{"compound": "P solutes at the symmetric Σ3 (111)[1-10] tilt boundary in bcc Mo", "system": "interstitial, 1.45 solute atoms/nm²", "method": "r²SCAN", "smallest distance between an phosphorus atom and any molybdenum atom [angstrom]": 2.25, "Bader charge of the P solute [e]": -1.06, "solute-induced expansion normal to the boundary (relative to the clean boundary) [angstrom]": 0.20}